Computed values

1. YGeBi in Cmcm, (001) surface, 6.2 Å film: vdW-DF-cx (remark: doubtful) DOS within ~0.2 eV of EF 0.591 states/eV per atom
2. VMo6 in R-3m, (10-11) surface, 7.5 Å film: HSE06 DOS within ~0.2 eV of EF 0.591 states/eV per atom
3. Ta2PtPd4 in C2/m, #12, (1 0 0)-oriented surface, 4.4 Å thin film: PBEsol (remark: doubtful) DOS within ~0.2 eV of EF 0.605 states/eV per atom
4. Ti5Ru6Sb in Immm, #71, (0 0 1)-oriented surface, 13.0 Å thin film: r2SCAN DOS within ~0.2 eV of EF 0.589 states/eV per atom